DFT results

Within PET-MAD-S 1.6 (machine-learned potential), Ag₃Zn (Imm2) (remark: doubtful: the cell and its end members may not have kept one structure) is found to have a mixing enthalpy (reference states: Zn and Ag, both in space group P63/mmc) of -20.88 meV/atom.